Ag2HgGeS3Te (Cm), (010) surface, 8.0 Å film by mBEEF → E_vac − E_CBM 4.61 eV
rhombohedral UPt(112̄0) slab (R3̄m), 8.5 Å film by HSE06 → net magnetization 1.20 μB/atom
orthorhombic ScAgSe₂(001) slab (P2₁2₁2₁), 6.5 Å film by HSE06 → E_vac − E_CBM 3.93 eV
trigonal Ti₅Ge₃ (P3̄1m), Sb_Ge, 1 in 18 by r²SCAN → substitutional energy 0.69 eV
monoclinic NaLiH₂S₂ (C2), As_S, 1 in 8 by r²SCAN → substitutional energy 2.73 eV
CrPd₂O₆, 2D slab by HSE06 → calculated electronic gap between occupied and empty levels 1.628 eV, max. atomic spin moment ms 1.853 μB
cubic TiTcCoSn(110) slab (F4̄3m), 6.5 Å film by AM05 → electronic DOS in a window of about ±0.2 eV centered on the Fermi energy 1.024 states/eV per atom
tetragonal RhCo₈S₈ (I4/mmm), Fe_Co, 1 in 16 by r2SCAN+rVV10 → electronic DOS in a window of about ±0.4 eV centered on the Fermi energy 0.470 states/eV per atom
orthorhombic Nb₅Ru₆Pt(001) slab (Immm), 6.3 Å film by HSE06 (remark: doubtful: it includes the strain energy of another functional's geometry) → surface energy γ 2.91 J/m2
orthorhombic Mg₂Au₃Ag₃ (Immm), Hg_Au (14-fold site), 1 in 12 by GGA-PBEsol → electronic DOS in a window of about ±0.4 eV centered on the Fermi energy 0.289 states/eV per atom
orthorhombic Y₅Ir₂In₄ (Pbam), In_Ir⁰, 44-atom cell, from the pure elements by GGA-PBEsol → ΔEf 0.98 eV
tetragonal Ni₈Al (I4/mmm) by HISS → calculated band gap Eg 0.00 eV
cubic Sc₂Rh₆B(111) slab (Fm3̄m), 13.7 Å film by HSEsol → calculated band gap Eg 0.00 eV
Ni2Si (Pmmn), (010) surface, 5.6 Å film by r2SCAN+rVV10 → electronic DOS in a window of about ±0.2 eV centered on the Fermi energy 0.644 states/eV per atom
Sn4Ge4Se7S5 (P1) by HSE12s (remark: doubtful: it includes the strain energy of another functional's geometry) → mixing enthalpy with respect to P21/c SnGeSe₃ and P21/c SnGeS₃ 6.755 meV atom⁻¹
orthorhombic RuZnCd₅ (Immm) by r²SCAN → electronic DOS in a window of about ±0.4 eV centered on the Fermi energy 0.398 states/eV per atom
tetragonal Cs₂MoOCl₅(100) slab (I4mm), 3.6 Å film by LDA → net magnetization 0.11 μB/atom
A15 Nb3Si (Pm-3n), Sb substituting for Si, 1 in 8 by r²SCAN → electronic DOS in a window of about ±0.4 eV centered on the Fermi energy 0.991 states/eV per atom
trigonal TiSn₃S₈ (P3̄m1), Sb_S (site 3 of 4), 1 in 24 by rev-vdW-DF2 (remark: doubtful: the moment doesn't fit the electron count, so bands are partly filled on this k-mesh) → net spin magnetisation per cell 0.750 μB, max. atomic spin moment ms 0.105 μB
hexagonal potassium dichloroiodate(I) (P6₃/mmc) by GGA-PBEsol (remark: without LO-TO splitting) → maximum zone-center phonon frequency (no LO-TO splitting) 289 cm-1
tetragonal Co₂CuAl₃(110) slab (P4/mmm), 10.0 Å film by SOGGA → electronic DOS in a window of about ±0.2 eV centered on the Fermi energy 0.471 states/eV per atom, spin polarization near the Fermi level -12.16 %, max. atomic spin moment ms 0.731 μB
orthorhombic Nb₂Pd(100) slab (Fmmm), 9.0 Å film by r²SCAN → surface energy γ 2.46 J/m2
manganese aluminium boride MAB phase, Pd_Mn, 1 in 10 by GGA-PBEsol → substitutional energy 1.63 eV
orthorhombic ordered Sb₂Se₀.₅Te₂.₅(010) slab (Imm2), 12.3 Å film by HSE06 → calculated minimum vertical band gap 0.237 eV